Task: estimate the GGA-PBEsol result for WAu6Sn (space group P4/mmm) (remark: without LO-TO splitting).
Answer: highest phonon wavenumber at q = 0 (without LO–TO splitting) 145 1/cm

Q: What does r²SCAN give for Ti4Fe (space group I4/m) (at 12 GPa) (remark: without LO-TO splitting)?
A: The highest phonon wavenumber at q = 0 (without LO–TO splitting) is 316 1/cm.

Task: estimate the HISS result for CaAu2Si2 (space group I4/mmm) (remark: without LO-TO splitting).
Answer: highest phonon wavenumber at q = 0 (without LO–TO splitting) 466 1/cm

Q: What does r²SCAN give for AlB2As3 (space group I-4m2) (at p = 2.5 GPa) (remark: without LO-TO splitting)?
A: The highest phonon wavenumber at q = 0 (without LO–TO splitting) is 672 1/cm.

Task: estimate the HSE06 result for BaZn2GaSi (space group I4mm) (remark: without LO-TO splitting).
Answer: highest phonon wavenumber at q = 0 (without LO–TO splitting) 276 1/cm

Q: What does r²SCAN give for cobalt monoboride (CoB) (space group Pnma) ((010) in-plane biaxial strain of +3%, no out-of-plane cell relaxation) (remark: without LO-TO splitting)?
A: The highest phonon wavenumber at q = 0 (without LO–TO splitting) is 717 1/cm.

Q: What does LDA give for MgPbSSe (space group P-6m2) (remark: without LO-TO splitting)?
A: The highest phonon wavenumber at q = 0 (without LO–TO splitting) is 351 1/cm.

Q: What does r²SCAN give for Cd3PbTe4 (space group Pmm2) (remark: without LO-TO splitting)?
A: The highest phonon wavenumber at q = 0 (without LO–TO splitting) is 144 1/cm.

Q: What does PET-OMat-S+D3(BJ) (machine-learned potential) give for ordered GaP0.75Sb0.25 (space group Amm2) (in the In4P3Sb lattice) (remark: without LO-TO splitting)?
A: The highest phonon wavenumber at q = 0 (without LO–TO splitting) is 269 1/cm.

Q: What does HSEsol give for ScRuGa (space group Cmcm) (remark: without LO-TO splitting)?
A: The highest phonon wavenumber at q = 0 (without LO–TO splitting) is 314 1/cm.

Task: estimate the HSE03 result for yttrium monocarbide (YC) (space group R-3m) (in the YB lattice) (remark: without LO-TO splitting).
Answer: highest phonon wavenumber at q = 0 (without LO–TO splitting) 509 1/cm

Q: What does PET-OMat-S (machine-learned potential) give for B2 CoFe ((111) in-plane biaxial strain of -3%, no out-of-plane cell relaxation) (remark: without LO-TO splitting)?
A: The highest phonon wavenumber at q = 0 (without LO–TO splitting) is 275 1/cm.

Task: estimate the PBEsol+SOC result for Rb3ClBr2 (space group P-3m1) (remark: without LO-TO splitting).
Answer: highest phonon wavenumber at q = 0 (without LO–TO splitting) 134 1/cm

Task: estimate the r²SCAN+D3(BJ) result for CaHN (space group I4mm) (remark: without LO-TO splitting).
Answer: highest phonon wavenumber at q = 0 (without LO–TO splitting) 3398 1/cm

Q: What does r²SCAN+rVV10 give for Mo2TiS5Se (space group Cm) (in the Hf2TiS5Se lattice) (remark: without LO-TO splitting)?
A: The highest phonon wavenumber at q = 0 (without LO–TO splitting) is 421 1/cm.

Task: estimate the GGA-PBEsol result for cubic perovskite cesium cadmium chloride (remark: without LO-TO splitting).
Answer: highest phonon wavenumber at q = 0 (without LO–TO splitting) 234 1/cm